| crystal | symmetry | functional | near-Fermi-level density of states (DOS, window half-width ≈ 0.4 eV) [states/eV per atom] | spin polarization near the Fermi level [%] | largest local spin magnetic moment μ_spin [μB] |
|---|---|---|---|---|---|
| Co3Ru3Ge2Si | P-62m | optB88-vdW | 1.159 | -44.46 | 1.386 |